DFT results

YClBr2 (C2/m), sheet, 2 layers by HSE06+D3(BJ) → ionization potential 8.4 eV
Cs4RuO4(010) surface (C2/m), 6.6 Å thin film by HSE → magnetic moment 0.2 μB/atom
RuPtAl2 (P4/mmm) by r2SCAN+SOC → density of states within about 0.4 eV of the Fermi level 0.167 states/eV per atom
BaMn2Bi2(100) surface (I4/mmm), 9.1 Å thin film by r²SCAN (remark: not the ground state) → work function 3.6 eV
Au5Sn2Sb2 (C2/m), neutral Sn-on-Sb antisite (Sn(Sb)), 27-atom cell, μ_i = μ_i(pure element) by PET-MAD-S 1.6 (machine-learned potential) → formation energy -0.3 eV
Co3Pt4Ni(100) surface (I4/mmm), 5.7 Å thin film by EAM (force field) → surface energy 2.5 J/m2
WAl (P4/nmm) by GGA-PBEsol → density of states within about 0.2 eV of the Fermi level 0.465 states/eV per atom, mean Fermi velocity 4.341 10⁵ m/s
YNi2Sb2(100) surface (P4/nmm), 6.5 Å thin film by r2SCAN+rVV10 (remark: doubtful) → density of states within about 0.2 eV of the Fermi level 0.514 states/eV per atom
Cs2Cd2SnTe4 (C2/m) by r²SCAN → electron effective mass 0.34 m_e
ScNiSi3(100) surface (Cmmm), 3.8 Å thin film by r²SCAN → density of states within about 0.2 eV of the Fermi level 0.568 states/eV per atom
Co4Ni5(100) surface (I4/mmm), 7.4 Å thin film by r²SCAN → surface energy 2.6 J/m2
V5S4 (I4/m), Sb incorporated on the vanadium sublattice (Sb(V)) (12-fold site), site fraction 1/15 by WC → density of states within about 0.4 eV of the Fermi level 0.783 states/eV per atom